Calculated properties

| Crystal | Symmetry | System | Functional | Result |
|---|---|---|---|---|
| CdPtO2(OH)2 | P21/c | (001) surface | r2SCAN+rVV10 | ionisation energy 6.0 eV |
| luzonite Ga3AlAs4 | P-43m | (110) facet | band alignment in G0W0 (on r2SCAN's bands) | quasiparticle ionisation energy (IE) from G_0W_0 5.93 eV; E_vac − E_CBM (G0W0, most stable face) 4.03 eV |
| YSc3O6 | Ia-3 | - | DFT-HSE06 | theoretical energy band gap 5.4 eV |
| MnFe | Pm-3m | - | DFT-r2SCAN | cell volume per atom 13 Å³/atom |